According to PET-MAD-S 1.6 (machine-learned potential), Al$_{2}$In$_{2}$AsPSb$_{2}$ in Pmm2 (-4.5% uniaxial strain along [100]) has an energy relative to the unstrained cell of 12.81 meV/atom and a uniaxial stress, positive in tension of -3.172 GPa.